DFT results

K2TlRhF6 [Fm-3m] by HSE06 -> calculated smallest direct gap 4.23 eV, calculated band gap in the presence of spin-orbit coupling 4.11 eV, calculated direct band gap with SOC 4.11 eV
HgZnS2 [Pmc21] by r²SCAN -> calculated smallest direct gap 0.98 eV, calculated band gap in the presence of spin-orbit coupling 0.97 eV
Au2Na2SeS [Amm2] by HSE06 -> calculated smallest direct gap 3.05 eV, calculated band gap in the presence of spin-orbit coupling 2.73 eV, calculated direct band gap with SOC 2.96 eV
RuAlPbO6 [P-31c] by HSE06 -> calculated smallest direct gap 1.91 eV
LiBi2Cl7 [P-1] by HSE06 -> calculated smallest direct gap 4.46 eV, calculated band gap in the presence of spin-orbit coupling 3.30 eV, calculated direct band gap with SOC 3.51 eV
TiCuF6 [P-1] by r2SCAN+U -> calculated smallest direct gap 2.90 eV
C3H4CuN3S [P21/c] by HSE06 -> calculated smallest direct gap 3.87 eV, calculated band gap in the presence of spin-orbit coupling 3.73 eV
Hg2Rb2CsBr7 [I4/mmm] by HSE06 -> calculated smallest direct gap 1.88 eV, calculated band gap in the presence of spin-orbit coupling 0.73 eV, calculated direct band gap with SOC 1.70 eV
Ag2RbPO4 [I-42m] by HSE06 -> calculated smallest direct gap 3.63 eV, calculated band gap in the presence of spin-orbit coupling 2.65 eV
C10H15ClCuN2O2S [P-1] by HSE06 -> calculated smallest direct gap 3.25 eV
C15H20N2O3 [Cc] by HSE06 -> calculated smallest direct gap 4.54 eV, calculated band gap in the presence of spin-orbit coupling 4.54 eV
NbRbCs2Te4 [I-42m] by HSE06 -> calculated smallest direct gap 1.85 eV, calculated band gap in the presence of spin-orbit coupling 1.69 eV, calculated direct band gap with SOC 1.69 eV
LaAgOS [P4/nmm] by HSE06 -> calculated smallest direct gap 2.38 eV, calculated band gap in the presence of spin-orbit coupling 2.37 eV
C11H17Br2InN4OS [P-1] by r2SCAN+rVV10 -> calculated smallest direct gap 2.12 eV
RhCoNiO4 [P4_122] by HSE06 -> calculated smallest direct gap 0.68 eV
Mn8Sr13O30 [P-1] by r2SCAN+U -> calculated smallest direct gap 0.45 eV